Simulation summary

Formula, Symmetry, Functional, States at the Fermi level per eV per atom of its element (Dy 5d), States at the Fermi level per eV per atom of its element (Ga 4s), States at the Fermi level per eV per atom of its element (Ga 4p)
Ga3Dy5, I4/mcm, DFT-r2SCAN, 0.87, 0.023, 0.31